Calculated properties

| compound | case | theory | remark | infrared intensity (per cell, field normal to the surface) [km/mol] |
|---|---|---|---|---|
| H-terminated Si(100)-(2×1) (one H per dimer atom) | band of the bend of SiH bonded to three Si (6 modes per cell) at the reacting site before the step Si-H* + Hf(NEtMe)4 → Si-Hf(NEtMe)3* + HNEtMe, supercell cross-section 1.2 nm² | rev-vdW-DF2 | not checked against measurements | 0.9 |
| a-SiO$_{2}$ (4.1 OH/nm²) | band of the skeletal bend at N bonded to two C and Hf (mixed with the skeletal bend at Hf bonded to two N and two O; 2 modes per cell) at the reacting site after the step O-H* + O-Hf(NEtMe)3* → (O)2Hf(NEtMe)2* + HNEtMe (earlier: Hf(NEtMe)4 binds at O-H and loses NEtMe as HNEtMe), supercell cross-section 1.5 nm² | GGA-PBEsol | not checked against measurements; one small patch, and a learned potential made the glass; the product may have lower forms | 4.8 |
| otherwise H-covered Ge(110) | band of the bend of H bonded to Ge and Si (the higher in wavenumber of 2 such; one mode per cell) at the reacting site after the step SiH3* → SiH* + H2(g) (at two bonded surface atoms (Ge-SiH3 and Ge-H)), 1.4 nm² cell | rev-vdW-DF2 | not checked against measurements; the product may have lower forms | 0.0 |
| β-Si$_{3}$N$_{4}$(0001) with 6.0 NH$_{2}$/nm² and 6.0 NH/nm² | band of the N-H stretch of weakly hydrogen-bonded NH bonded to two Si (2 modes per cell) at the reacting site before the step N-H* + MoF6 → N-MoF5* + HF, supercell cross-section 1.5 nm² | rev-vdW-DF2 | not checked against measurements | 25 |
| bare AlN(10-10) | band of the symmetric C-H stretch of CH3 bonded to N (2 modes per cell) at the reacting site after the step SiMe3(NMe2) → SiMe3* + NMe2*, supercell cross-section 0.9 nm² | GGA-PBEsol | not checked against measurements; the product may have lower forms | 16 |
| (000$\bar{1}$)-oriented 4H-SiC with bilayer surface steps and an adlayer of H | band of the bend of SiH bonded to three C (4 modes per cell) at the reacting site before the step H* + H* → H2(g) (at two neighbouring atoms of a step's edge (Si-H and Si-H); with very narrow terraces), supercell cross-section 2.6 nm² | rev-vdW-DF2 | not checked against measurements; less sure, as it couples to atoms that were held | 36 |
| Ru(0001) with no preadsorbed species | band of the antisymmetric C-H stretch of CH3 bonded to N (the higher in wavenumber of 2 such; 7 modes per cell) at the reacting site after the step Hf(NMe2)4 → Hf(NMe2)3* + NMe2*, supercell cross-section 1.0 nm² | r²SCAN+rVV10 | not checked against measurements; the product may have lower forms | 23 |
| hydroxyl-covered (0001) face of alpha-Al$_{2}$O$_{3}$ with 15.3 bridged OH groups/nm² | band of the Si-O stretch of O bonded to two Al and Si (mixed with the skeletal bend at Si bonded to two C, N and O; one mode per cell) at the reacting site after the step O-H* + SiMe2(NMe2)2 → O-SiMe2(NMe2)* + HNMe2, supercell cross-section 1.4 nm² | r²SCAN+rVV10 | not checked against measurements; the product may have lower forms | 180 |
| hydroxylated m-HfO$_{2}$($\bar{1}$11) (2.3 terminal OH and 2.3 μ-OH per nm²) | band of the antisymmetric Hf-O stretch of O bonded to three Hf (mixed with the skeletal bend at Hf bonded to seven O; one mode per cell) at the reacting site after the step O-H* + HfI4 → O-HfI3* + HI, supercell cross-section 1.3 nm² | GGA-PBEsol | not checked against measurements; the product may have lower forms | 130 |